Computed values

With DFT (PBE), we obtain for SnPb3Te4 (space group Pm-3m) (remark: doubtful: the cell and its end members may not have kept one structure) an E_mix (ref. SnTe and PbTe, both Fm-3m) of 4.407 meV atom⁻¹.